Computed values

crystal  symmetry  system  method  energy cost of replacing a hole with a proton [eV]
TiSi5O12  P2, No. 3  -  derived from the study of a defect (r2SCAN, against HSE06's band edges), and from the study of self-trapping (r2SCAN, with the carrier's self-interaction removed)  -1.58
Sc3O4F  C2/m  interstitial H  derived from the study of a defect (r2SCAN, against HSE06's band edges), and from the study of self-trapping (r2SCAN, with the carrier's self-interaction removed)  -1.78